Computed values

At the PBEsol ΔSCF on r2SCAN+rVV10 geometries level, a surface In atom (bonded to 5 O, and to N of the adsorbate; 1.0 Å below the adsorbate-free surface's top heavy atom; one of 2 alike) beside intact adsorbed Hf(NMe2)4 on bixbyite In2O3 exposing an adsorbate-free (111) plane (at a coverage of 0.56/nm²) (remark: its lab check passed, but had no case like this; its calibration, in a metal, may not carry over) shows a binding energy E_b of the indium 3d5/2 level with respect to the vacuum level of the surface without adsorbates (calibrated to one measured line) of 449.32 eV.
According to ωB97X-D3(BJ), the product complex of the gas-phase protolysis WH2Cp2 + CH3SH → WH2(CH3S)Cp + CpH (multiplicity: singlet) has a r(W–C) of the scissile bond of 2.22 Å, a Mayer bond order for the tungsten–carbon bond that undergoes cleavage in the reaction of 2.41, a r(H–S) of the scissile bond of 4.22 Å, a Mayer bond order for the hydrogen–sulfur bond that undergoes cleavage in the reaction of 0.00, a W-S bond distance (bond that forms during the reaction) of 2.46 Å and a Mayer bond order of the W–S bond formed in the reaction of 1.02.
According to ωB97M-V/SMD//B3LYP-D4, the second transition state in the aqueous cleavage of the Si-Si bond of SiF3-Si(OH)3 (a cluster model of silicon) by HF2⁻ (3 further explicit waters, etchant at 1 mol/L, associative path; at this point: Si-F forms and H transfer) has a WBI of the Si–Si bond to the leaving group of 0.80, a partial charge on the central Si from IAO population analysis of 1.60 e, an IAO atomic charge on the departing Si atom of 1.41 e and a WBI(Si–F, forming) of 0.14.
At the PBE0-D3(BJ)/SMD//B3LYP-D4 with 12 explicit outer waters level, the aqueous equilibrium [Pt(SO4)(H2O)3] + SO4²⁻ ⇌ [Pt(SO4)2(H2O)2]²⁻ + H2O (ligand, in any protonation state: sulfate) (remark: the same calculation in ωB97M-V/SMD missed its lab check; the method's mean absolute error on like measurements is 3.3 log units) shows a base-10 logarithm of the binding constant K at 25 °C of 2.6.
At the RPBE level, Ag solute at the (11-22)[1-100] symmetrical tilt grain boundary in hcp Ru (Γ = 1/0.95 atoms/nm²) (remark: only its sign in r2SCAN was checked against measurements) shows a Rice-Wang strengthening energy per solute atom (positive = strengthening, negative = embrittling), solute left at its as-cleaved site of -1.70 eV.
At the rev-vdW-DF2 level, the reaction CH3C(CH3)OH* → CH3C(CH2)OH* + H* on Pt(111) shows a C-H bond length in the transition state (breaking bond) of 1.53 Å, an imaginary frequency of the transition state (magnitude, rigid slab) of 823 cm-1, a net Bader charge of the adsorbate at the transition state of 0.24 e and a zero-point energy contribution to the forward activation barrier of -0.13 eV.
At the r²SCAN level, the oxygen vacancy with an added fluorine atom near the interface of orthorhombic Hf0.5Zr0.5O2(100) deposited on amorphous SiO2 (located 0.7 Å inside the orthorhombic Hf0.5Zr0.5O2 layer from interface 1) (remark: one site in one model; a lower state of another sort isn't counted; not checked against measurements) shows a binding energy (positive if bound) relative to a free F atom (Fermi level at the VBM of orthorhombic Hf0.5Zr0.5O2) of 3.51 eV and a binding energy (positive if bound) relative to a free F atom (Fermi level at mid-gap of orthorhombic Hf0.5Zr0.5O2) of 5.73 eV.
According to r²SCAN, an As-vacancy defect near the interface of pseudomorphically strained In0.5Ga0.5P on GaAs(001) (2.1 Å inside the GaAs layer from interface no. 1, 4-fold Ga coordination) (remark: one site in one model; the same calculation in HSE06 missed its lab check) has an ε(+1/-1) − E_VBM, GaAs of 0.50 eV.
At the RPBE//r2SCAN+rVV10 level, the ligand transfer Cl* + HCOOH → HCOO* + HCl, which hands HCOO to a top Ga atom (originally bonded to 3 N and 2 Cl) on 3/4-ML Cl-covered GaN(0001) (ML = one Cl per top Ga) (1.05 nm² surface cell) (remark: not checked against measurements; other bonds change too; the polar slab has an unscreened field) shows a reaction energy with products still adsorbed, relative to the separated reactants of 1.55 eV.
At the r2SCAN+rVV10//rev-vdW-DF2 level, the reaction RuH2(PF3)4* → RuH(PF3)4* + H* on Al-terminated RuAl(100) precovered with 2.5 CH3 per nm² (1.61 nm² cell) (remark: the same calculation in rev-vdW-DF2 missed its lab check on clean surfaces' barriers; an adsorbed state may be short-lived; only an estimate, as no saddle converged) shows an E_a from the adsorbed reactant of 0.36 eV.
At the rev-vdW-DF2 level, the bond-breaking step CH3OH* → CH2OH* + hydrogen adatom on molybdenum (110) with a preadsorbed (CH3)3CN density of 2.9 nm⁻² (surface cell area 1.75 nm²) (remark: this method missed its lab check on clean surfaces' barriers; the clean surface's cell may differ in width) shows a coverage-induced shift of the transition-state energy from its clean-surface value, both relative to the gas phase of 0.48 eV.
At the r2SCAN+rVV10 level, the band of the rock of CH3 bonded to Si (the highest in wavenumber of 3 such; 3 modes per cell) at the reacting site before the step O-SiMe3* + SiH2Cl2 → O-SiH2Cl* + SiMe3Cl (earlier: SiMe3(NMe2) binds at O-H and loses NMe2 as HNMe2) on α-cristobalite SiO2(101) with 4.9 single silanols per nm² (1.6 nm² cell) (remark: such values missed their lab check in r2SCAN+rVV10) shows a harmonic wave number of the lowest-energy mode in the band of 852 cm-1, a highest harmonic frequency in the band of 875 cm-1, a vibrational wavenumber (harmonic, probing field normal to the surface) of 873 cm-1 and a harmonic wavenumber for an electric field parallel to the surface of 857 cm-1.
At the LAK on r2SCAN geometries level, the nearest metal to an H on metal at an O vacancy holding one H (charge +1) in amorphous ternary oxide containing indium and zinc in a mole ratio of 5 to 1 (remark: such values missed their lab check, which had only other elements; a learned potential made the glass; some sites include a lasting rearrangement of the glass) shows a ¹¹⁵In NMR quadrupolar coupling magnitude abs(C_Q), averaged over 14 In sites of 206 MHz, a minimum magnitude of the ¹¹⁵In quadrupolar coupling constant C_Q over 14 In sites of 136 MHz, a max. absolute ¹¹⁵In QCC (C_Q, 14 In sites) of 364 MHz, a standard deviation (1σ) of the magnitude of the ¹¹⁵In quadrupolar coupling constant C_Q over 14 In sites of 75 MHz, a ⟨abs(C_Q)⟩ of ¹¹⁵In over 7 sites bonded to 4 O and 1 H of 221 MHz and a ⟨abs(C_Q)⟩ of ¹¹⁵In over 6 sites bonded to 5 O and 1 H of 162 MHz.
According to r²SCAN, a Zn atom (bonded to 4 O; 3.63 Å from the defect) at an O vacancy (charge +2; the missing O was bonded to 2 In and 2 Zn; nearest metals In at 2.2 Å, Zn at 2.2 Å, In at 2.3 Å, Zn at 2.8 Å and Zn at 3.4 Å) in amorphous ternary oxide containing indium and zinc in a mole ratio of 1 to 2 (remark: not checked against measurements; a learned potential made the glass; without the cell's charged background, about 0.2 eV higher per unit of positive charge; with the core hole its sign may differ) has an initial-state Zn 1s core-level binding energy shift relative to the Zn average in the defect-free film of -0.01 eV and a change in the atom's initial-state Zn 1s binding energy on introducing the defect of 0.16 eV.
According to r2SCAN+rVV10, single Hf adatom on suspended monolayer 1H (trigonal prismatic) MoS2 with one Mo site occupied by Re (remark: this method missed its lab check) has a penetration transition-state energy vs. free atom of -2.33 eV, an energy at the through-sheet saddle point with respect to bulk hafnium of 4.36 eV and a ΔE_TS for passing through the sheet (ref. adatom on pristine sheet) of 0.47 eV.
At the RPBE on rescaled r2SCAN geometries level, a free-standing 0.39 nm thick (101) film of Ta2Si (I4/mcm) (6 atomic layers, both faces Ta-terminated and cut 0.34 Å above the next Si layer, 300 K, current along [1-1-1]) (remark: not checked against measurements) shows a Sharvin conductance per unit width of 2.47 G₀/nm, a ballistic conductance normalised to cross-sectional area of 0.484 ×10¹⁵ S/m², a ballistic conductance per unit area relative to bulk of 1.09 and a ratio of electrical conductivity to that of the bulk for a common constant relaxation time of 0.764.